Calculated properties

1. TiHf₂CN₂ (Imm2): DFT-HSE06 (remark: doubtful: it includes the strain energy of another functional's geometry) formation energy -1.56 eV per atom
2. Ti₂Nb₂CN (Pm): PET-OMat-S (machine-learned potential) bulk modulus 199 GPa